Simulation summary

Task: estimate the r²SCAN result for Mg4Pd5Au4 (space group I4/m).
Answer: electric field gradient Vzz at Mg -0.35 ×10²¹ V/m², EFG asymmetry (Mg) 0.71, Mg NQCC (absolute value) 1.70 MHz and highest NQR transition frequency for Mg 0.471 MHz